We ran DFT-LDA on orthorhombic Sc4TiO8 in Amm2, No. 38 and found that its formation enthalpy is -3.78 eV atom⁻¹.